RPBE on rescaled r²SCAN geometries gives the fluorine interstitial in NbN [P-6m2] (in equilibrium with HF and H2 at 1 bar each, compound phases excluded) (remark: not checked against measurements) a base-10 logarithm of the solid solubility of fluorine at 100 °C in atoms per matrix atom of -57.1, a base-10 logarithm of the solid solubility of fluorine at 400 °C in atoms per matrix atom of -34.1 and a base-10 logarithm of the solid solubility of fluorine at 800 °C in atoms per matrix atom of -23.4.